PBEsol run on copper germanium selenide (Cu₂GeSe₃) [P31m], bismuth replacing germanium, site fraction 1/6 finished: energy of substitution = 0.03 eV
r2SCAN+rVV10 run on As₆BGa₄In [P4̄m2], lead replacing indium, site fraction 1/4 finished: energy of substitution = 1.62 eV
PET-MAD-S 1.6 (machine-learned potential) run on NiBiTe [P3m1], Sb substituting for Bi, 1 in 9 finished: energy of substitution = -0.01 eV
rev-vdW-DF2 run on S₄Se₄TaW₃ [Pmm2], antimony replacing selenium (next to 3 W), site fraction 1/8 finished: energy of substitution = 2.12 eV